Computed values

r2SCAN gives NbN (No. 225) (uniaxial tension along [111] superimposed on a constant hydrostatic pressure of 4 GPa, other stress components relaxed, stress and strain relative to the hydrostatic state) (remark: in r2SCAN the structure is unstable, or nearly so, even before it's strained) an interatomic distance of the most elongated Nb-N neighbor pair at 0% strain in tension of 2.197 angstrom, an interatomic distance of the most elongated Nb-N neighbor pair at 1% strain in tension of 2.198 angstrom, an interatomic distance of the most elongated Nb-N neighbor pair at 2.5% strain in tension of 2.201 angstrom, an interatomic distance of the most elongated Nb-N neighbor pair at 5% strain in tension of 2.207 angstrom, an interatomic distance of the most elongated Nb-N neighbor pair at 7.5% strain in tension of 2.213 angstrom and an interatomic distance of the most elongated Nb-N neighbor pair at 10% strain in tension of 2.220 angstrom.